{"formula": "C2ClN2NiRb", "sg": "I4/mmm, tetragonal", "xc": "r2SCAN", "density [g/cm³]": 2.82, "energy above competing phases [meV/atom]": 177, "cohesive energy [eV/atom]": 4.96}